Formula  Symmetry  Case  Functional  N-P bond distance at the defect site [Å]  net integrated spin magnetization [μB]
ZrSiO4  I41/amd, #141  nearest-neighbor N_O–P_Si pair, Cs geometry, charge q = 0  r2SCAN meta-GGA  1.558  0